Simulation summary

Formula	Symmetry	Case	Method	Remark	E_surf [J m-2]
NiV2O6	P-1	(100) surface	r²SCAN+U	-	0.72
intermetallic Y2AgTl	Fm-3m	(331) slab	r²SCAN	-	1.06
niobium sulfide (Nb5S2)	I4/mmm	(001) slab	r²SCAN	-	0.13
GaGeO3	C2/c	(110) surface	r²SCAN	-	0.20
barium niobium oxide (Ba5Nb2O10)	Cmc2_1	(110) slab	r²SCAN	-	0.76
Ga4SiO8	C2/m	(40-3) slab	r²SCAN	-	1.16
Zr5Si3N	P6_3/mcm	(11-22) slab	r²SCAN	-	1.89
Nb6InAl	Pm-3	(111) surface	r²SCAN	-	1.97
cubic GeTe	-	(311) slab	r²SCAN	perhaps lowered by a distortion	0.24
Mn5SiB2	I4/mcm	(213) slab	r²SCAN	-	2.32
Pr3Sn	Pm-3m	(110) surface	r²SCAN	-	1.01
intermetallic Y3Ir3Al	Cmcm	(011) slab	r²SCAN	-	1.45
chalcopyrite AgAlSe2	I-42d	(211) slab	r²SCAN+rVV10	-	0.65
indium telluride (In2Te5)	Cmcm	(010) slab	r²SCAN+rVV10	-	0.19
intermetallic Nd2Bi	I4/mmm	(112) slab	r²SCAN+rVV10	-	0.94
BaAgInSn2	I4mm	(112) surface	r²SCAN+rVV10	-	0.67
intermetallic Mg2In	P-62m	(30-32) slab	r²SCAN	-	0.64
MgZrN2	I41/amd	(001) surface	r²SCAN	-	1.30
Ca8Ti7GeO24	I4/m	(101) slab	r²SCAN	-	1.30
Fe8AuSe15	P1	(010) surface	r²SCAN	-	0.42
HgGeS	Pmmn	(011) surface	r²SCAN+rVV10	-	0.28
Ni2SiO4	Fd-3m	(311) surface	r²SCAN	-	1.90
lead titanium oxide (Pb4TiO6)	Cc	(111) slab	r²SCAN	-	0.24
Ti4SiC2	Cmcm	(023) slab	r²SCAN+rVV10	-	2.59